DFT results

Task: estimate the r²SCAN+rVV10 result for the (010) surface of NaPb4Se5 [Immm].
Answer: surface energy per unit area 0.36 J/m2

Q: What does G0W0 with spin-orbit coupling give for ordered Hf0.875Zr0.125O2 [P-1, #2]?
A: The calculated band gap is 6.04 eV.

Task: estimate the DFT (PBEsol) result for Ta5N6 [P63/mcm, #193].
Answer: shear modulus 184 GPa and Young's modulus (Y) 461 GPa

Q: What does r²SCAN+rVV10 give for the (40-1) surface plane of Bi2Sn5In2 [C2/m, #12] (remark: perhaps lowered by a distortion)?
A: The surface energy per unit area is 0.28 J/m2.